Simulation summary

MgMnF4 (space group C2/c, no. 15) | r2SCAN+rVV10 (remark: doubtful: it includes the strain energy of another functional's geometry) | energy of formation: -3.37 eV/atom
La4CSe3 (space group P2/c) | PET-OMat-S (machine-learned potential) | energy of formation: -1.54 eV/atom
BaPd2InAl (space group P4/nmm, no. 129) | PET-OMAD-S (machine-learned potential) | energy of formation: -0.64 eV/atom
Rb2NiBi2 (space group Cmcm, no. 63) | DFT (r2SCAN) | energy of formation: -0.30 eV/atom